formula, symmetry, case, theory, remark, result
SnGeSeTe, "R3m, No. 160", -, MACE-MPA-0 (machine-learned potential), -, lowest optical phonon at the zone centre (negative if imaginary) 58.63 cm⁻¹
CrCuSe2, "R3m, No. 160", "(11-20) facet, 3.6 Å film", PBE, -, work function 4.63 eV
NaLaZr2O6, Imm2, "neutral Na-on-La antisite, 40-atom cell, from the pure elements", r2SCAN, -, defect formation energy 8.70 eV
Re2GaCsO6, "P4/mmm, No. 123", "N-on-O substitution (N_{O}) (4-fold site), 16.7% N", PBEsol, doubtful, spin polarisation near the Fermi level -14.61 %; net spin moment of the cell 0.546 μB